Computed values

r²SCAN+rVV10 run on Bi₂TeSeCl₂ (space group P3m1, no. 156) finished: effective mass of electrons = 0.40 m0
r²SCAN+rVV10 run on RaUBr₆ (space group Cc, no. 9) finished: magnitude of the U spin magnetic moment with spin-orbit coupling = 1.82 μ_B, net spin moment with SOC = 1.90 μB per formula unit
r2SCAN meta-GGA run on Ca₃Pt₂Ag (space group P4/mmm, no. 123) finished: B0 = 62 GPa
r2SCAN meta-GGA run on Sr₂Au₄Ga₃Sb (space group P-4m2, no. 115) finished: ρλ along the worst axis = 41.1 ×10⁻¹⁶ Ω m²